According to r2SCAN meta-GGA, P in the Σ19 (331)[1-10] symmetrical tilt grain boundary of fcc Cu (occupying Cu lattice sites, 0.9 solutes per nm²) has a shortest P-Cu distance of 2.36 Å, a Bader charge of the P solute of -0.57 e and an expansion normal to the boundary, relative to the clean one of 0.00 Å.